Computed values

Ba2Mg2Sb2O [I4/mmm] was studied in ωB97X, where its computed smallest direct gap equals 4.573 eV.